We ran rev-vdW-DF2 on TaHCp adsorbed on Si-terminated TaSi2(10-12) and found that its net adsorbate charge (Bader partitioning of the electron density) is 0.44 e, its adsorption-induced work function change at a coverage of one adsorbate per 1.53 nm² is -0.76 eV and its highest-frequency harmonic mode of the adsorbate is 3161 cm^-1. When an In atom (bonded to 6 O; 3.96 Å from the defect) at an O vacancy (charge 0; the missing O was bonded to 2 In and 1 Ga; nearest metals In at 1.7 Å, In at 1.9 Å, Ga at 2.3 Å, In at 3.3 Å and In at 3.7 Å) in amorphous In-Ga-Zn oxide (In:Ga:Zn = 3:1:2) is calculated with r2SCAN (remark: not checked against measurements; a learned potential made the glass; it may ionize in a larger cell; with the core hole its sign may differ), the In 1s XPS binding energy shift (initial-state approximation) referenced to the mean of all In sites in the defect-free film is -0.19 eV and the initial-state ΔBE(In 1s) vs. the same atom without the defect is -0.09 eV. When cleavage of H from the cyclic adsorbate cyclo[C(C(C)(CH$_{2}$))CCHC(CH$_{2}$)CHCH]*, leaving cyclo[C(C(C)(CH$_{2}$))CCC(CH$_{2}$)CHCH]* and H*, on Ru(10-15) is calculated with harmonic transition-state theory on RPBE//rev-vdW-DF2, the log10(k$_{f}$/s⁻¹) at 200 °C is 8.9, the log10(k$_{f}$/s⁻¹) at 300 °C is 9.7, the log10(k$_{f}$/s⁻¹) at 400 °C is 10.3 and the 300 °C reverse rate constant per site at unit coverages, log10(k/s⁻¹) is 6.9. When hexagonal Ti$_{2}$InC (No. 194) is calculated with r2SCAN (remark: not checked against measurements), the Ti-s fraction of the projected DOS at the Fermi energy is 1 %, the Ti p-orbital share of the PDOS at E$_{F}$ is 1 %, the Ti-d fraction of the projected DOS at the Fermi energy is 84 %, the In-s fraction of the projected DOS at the Fermi energy is 3 %, the In p-orbital share of the PDOS at E$_{F}$ is 9 % and the In-d fraction of the projected DOS at the Fermi energy is 1 %. We ran rev-vdW-DF2 with spin-orbit coupling on a van der Waals heterostructure of monolayer MoSe$_{2}$ on polar monolayer In$_{2}$S$_{3}$ (α-In$_{2}$Se$_{3}$ structure) (2×2/√3×√3 stacking, 30° rotation, mismatch taken up by the polar layer, its sixfold-coordinated side facing MoSe$_{2}$ and its dipole pointing away) (remark: not checked against measurements; rough, as the gap is nearly or fully closed) and found that its vacuum-aligned VBM of MoSe$_{2}$ (vacuum taken below the polar layer) is -4.350 eV, its conduction band discontinuity, E$_{c}$(MoSe$_{2}$) − E$_{c}$(polar layer) is 1.422 eV and its conduction-band minimum (CBM) energy of MoSe$_{2}$, with the vacuum level below the polar layer set to zero is -2.928 eV. We ran ωB97X-D3(BJ) on gaseous GeH(NH2)3⁺ (doublet, cation of: triaminogermane) and found that its ZPE is 2.306 eV. When the reaction Ru(EtCp)2 → C14H17Ru* + H* (by C-H scission, on the surface's metal atoms; Ru(EtCp)2 = bis(ethylcyclopentadienyl)ruthenium) at a full inhibitor layer of trimethoxy(propyl)silane (bound by Si(nPr)(OMe)3 → SiC5H13O2* + CH3O*; 1.7 per nm²), less one molecule per cell, on bare TiN(100) slab (surface cell area 1.78 nm², p = 10 Pa) is calculated with transition-state theory on r2SCAN+rVV10 (remark: not checked against measurements; a higher saddle may lie on the way; assumes that the H is carried off; from a constrained structure, not a true saddle; its electronic state is in doubt; other bonds change too; with estimated vibrations), the base-10 logarithm of the per-site net rate in s⁻¹ at 150 °C, assuming no competing reactions is -1.6, the base-10 logarithm of the per-site net rate in s⁻¹ at 250 °C, assuming no competing reactions is -1.6 and the base-10 logarithm of the per-site net rate in s⁻¹ at 350 °C, assuming no competing reactions is -1.5. We ran r2SCAN on cubic Mo (No. 229) (hydrostatic tensile loading) and found that its separation r(Mo–Mo) of the neighboring atoms pulled apart most on loading to 0% mean linear strain is 2.729 angstrom, its separation r(Mo–Mo) of the neighboring atoms pulled apart most on loading to 0.8% mean linear strain is 2.751 angstrom, its separation r(Mo–Mo) of the neighboring atoms pulled apart most on loading to 2% mean linear strain is 2.784 angstrom and its separation r(Mo–Mo) of the neighboring atoms pulled apart most on loading to 4% mean linear strain is 2.838 angstrom. We ran CCSD(T)//ωB97X-D3(BJ) on the gas-phase dissociative electron attachment e⁻ + SeH(OEt) → Se(OEt) + H⁻ (remark: not checked against measurements) and found that its thermochemical threshold at 0 K is 2.26 eV. When adsorbed aniline on the bare (111) surface of iridium (coverage 0.98 × 10¹⁴ cm⁻², molecular state) is calculated with r2SCAN+rVV10, the surface preparation energy (distortion to the adsorption geometry) is 0.46 eV, the adsorbate distortion energy is 2.08 eV, the interaction energy of the strained adsorbate and surface in the distortion/interaction analysis is -5.46 eV and the E$_{ads}$,nl (nonlocal dispersion part of the adsorption energy) is -0.90 eV. We ran r2SCAN+rVV10 on MoF6 adsorbed on clean cobalt (0001) surface (simulation cell cross-section 0.84 nm²) and found that its difference in cell dipole moment, after minus before adsorption (positive if its positive end points outward) is -0.40 e Å, its Φ(with adsorbate) − Φ(without adsorbate) is 0.87 eV, its ΔZPE for adsorption is -0.03 eV and its entropy of adsorption in the harmonic approximation at 250 °C and 1 bar is -147 J/(mol K). When the gas-phase reaction SiH3Me + NH3 → SiH2Me(NH2) + H2 is calculated with transition-state theory on ωB97M-V//PBE0-D3(BJ) (remark: not checked against measurements; the barrier from the reactants' complex may be much higher), the log10 of the effective first-order rate constant in s⁻¹ for 100 Pa of coreactant at 200 °C is -15.5, the log10 of the effective first-order rate constant in s⁻¹ for 100 Pa of coreactant at 300 °C is -12.2 and the log10 of the effective first-order rate constant in s⁻¹ for 100 Pa of coreactant at 400 °C is -9.9. We ran r2SCAN on the B$_\text{i}$ defect in cubic diamond (C) (ground-state structure at each charge state q) and found that its ΔV$_{rel}$ (q = +1, E$_{F}$ = E$_{V}$) is 11.2 Å3, its defect relaxation volume in charge state +1 at E$_{F}$ = E$_{CBM}$ is 12.0 Å3, its min. slope of formation energy vs. (001) biaxial tensile strain across orientational variants of the defect, q = +1, E$_{F}$ = VBM is -680 meV/%, its (dE_f/dε_∥)_max over orientations, (001) biaxial strain, tension positive, q = +1, E$_{F}$ = E$_{VBM}$ is -328 meV/%, its strain sensitivity of the defect formation energy under [110] uniaxial tensile stress, signed minimum over orientations (q = +1, Fermi level at VBM) is -336 meV/% and its formation energy change per unit tensile strain under [110] uniaxial stress, highest value over orientations, q = +1, E$_{F}$ at the valence band maximum is -111 meV/%. When a Si atom (in C2H6ClSi; bonded to 2 C and Cl, and to Co of the surface) of reacted SiMe2Cl2 (split into C2H6ClSi (on Co) and Cl (on Co and Si)) on bare CoSi2(111), ending in a Si-Co-Si trilayer (coverage 0.91 per nm²) is calculated with PBEsol ΔSCF on r2SCAN+rVV10 geometries (remark: not checked against measurements; other products may be lower), the core-level Si 2p3/2 binding-energy shift (relative to Si bonded to 2 C and 2 Cl in gaseous SiMe2Cl2, after adding the adsorbate-free surface's work function) is -2.75 eV. When the gas-phase dissociation InMe2(iBu)⁻ → InMe2 + iBu⁻ is calculated with ωB97M-V//ωB97X-D3(BJ) (remark: not checked against measurements), the dissociation energy (T = 0 K) is 2.82 eV. We ran PBEsol on W (Im-3m) (in tension along [100], other stresses relaxed) and found that its true stress at 1% elongation is 4.24 GPa, its true stress at 2.5% elongation is 10.0 GPa, its true stress at 5% elongation is 18.3 GPa, its true stress at 7.5% elongation is 24.7 GPa, its true stress at 10% elongation is 28.4 GPa and its true stress at 12.5% elongation is 29.6 GPa. When Rh(cyclo[CCH2CH2CHCHCH2CH2CH])Cp adsorbed on Rh(211) is calculated with optB88-vdW//rev-vdW-DF2 (remark: the same calculation in rev-vdW-DF2 missed its lab check; some starts fell apart, so it may be short-lived), the formation energy referenced to solid Rh and gas-phase CH$_{4}$ and H$_{2}$ is 9.87 eV. When the reaction Cu* + H(Me2amd)(g) → Cu(Me2amd)* + 0.5 H2(g) (Me2amd = N,N'-dimethylacetamidinate) at the added Cu atom (originally bonded to 3 Cu) on (111) surface of copper with one adatom (1.37 nm^2 surface supercell) is calculated with r2SCAN+rVV10 (remark: not checked against measurements), the energy of reaction for ligand uptake is -1.20 eV. When the reaction O-[C4H12NSi]* + HfCp2Me2 → O-Hf(C5H5)2Me* + [C4H12NSi]Me (HfCp2Me2 = bis(cyclopentadienyl)dimethylhafnium) at a full inhibitor layer of bis(dimethylamino)dimethylsilane (bound by SiMe2(NMe2)2 + H* → SiC4H12N* + C2H7N; 2.1 per nm²) on amorphous SiO$_{2}$ with 4.1 OH/nm² (surface cell area 1.45 nm², p = 10 Pa) is calculated with transition-state theory on rev-vdW-DF2//r2SCAN+rVV10 (remark: not checked against measurements; a higher saddle may lie on the way; from a constrained structure, not a true saddle; one patch of a glass that a learned potential made; the slab has a lower form; with estimated vibrations), the log10 of the forward rate constant from the adsorbed state (s⁻¹) at 250 °C is -16.2. We ran PBE0-D3(BJ) on the gas-phase reaction SiMe3(OiPr) → SiHMe3 + Me2CO (remark: not checked against measurements) and found that its reaction enthalpy ΔH$_{r}$ at T = 298 K is 153.4 kJ/mol and its ΔrS(298 K, 1 bar) is 174 J/(mol K). We ran harmonic transition-state theory on RPBE//rev-vdW-DF2 on the conversion of MoNF* and H* to MoN* and HF* on the mixed Mo–N termination of β-Mo$_{2}$N(001) (remark: the saddle is only one stage's, and another may be higher; DFT didn't follow the whole path) and found that its 200 °C forward rate constant per site at unit coverages, log10(k/s⁻¹) is -10.6, its 300 °C forward rate constant per site at unit coverages, log10(k/s⁻¹) is -6.3, its 400 °C forward rate constant per site at unit coverages, log10(k/s⁻¹) is -3.2 and its 300 °C reverse rate constant per site at unit coverages, log10(k/s⁻¹) is 13.1. When splitting of chemisorbed CH$_{3}$CCHC(CH$_{2}$)O into adsorbed CH$_{3}$CCHCCH$_{2}$ and an oxygen adatom on Si-terminated NiSi$_{2}$(111) is calculated with harmonic transition-state theory on RPBE//rev-vdW-DF2 (remark: the barrier may be too low, as DFT didn't follow the whole path), the log10(k$_{f}$/s⁻¹) at 200 °C is 4.8, the log10(k$_{f}$/s⁻¹) at 300 °C is 6.3, the log10(k$_{f}$/s⁻¹) at 400 °C is 7.4 and the 300 °C reverse rate constant per site at unit coverages, log10(k/s⁻¹) is 5.4. When Lu2Ni2In (Cmmm) (r2SCAN structure, axes c < a < b) is calculated with r2SCAN + SOC, the ρ₀λ product along a (constant mean free path approximation) is 9.78 ×10⁻¹⁶ Ω m², the product of bulk resistivity and electron mean free path for current along b, with constant mean free path is 29.8 ×10⁻¹⁶ Ω m², the product of bulk resistivity and electron mean free path for current along c, with constant mean free path is 11.5 ×10⁻¹⁶ Ω m² and the ρλ product (constant mean free path, from the direction-averaged conductivity) is 13.5 ×10⁻¹⁶ Ω m². When the nearest metal to an H on metal at interstitial H (charge -1) in amorphous oxide with a metal composition of In:Ga:Zn = 1:1:2 is calculated with r2SCAN ΔSCF (remark: not checked against measurements; a learned potential made the glass; without the cell's charged background, about 0.2 eV higher per unit of positive charge; some sites include a lasting rearrangement of the glass; most sites probably have a lower form), the Zn 2p core-level shift (CLS) from the mean Zn 2p binding energy of the defect-free film, averaged over the 9 sites with 3 O and 1 H nearest neighbours is 0.15 eV and the Zn 2p core-level shift (CLS) from the mean Zn 2p binding energy of the defect-free film, averaged over the 4 sites with 4 O and 1 H nearest neighbours is -0.10 eV.